Computed values

At the rev-vdW-DF2 level, Rh(CH₃)(PF₃)₂ on the (100) surface of rhodium (remark: a bond is so stretched that an adsorbate may be little more than its pieces) shows a longest F-P bond length in the adsorbate of 1.60 Å and an intramolecular Rh–P bond length of the adsorbed species of 2.16 Å.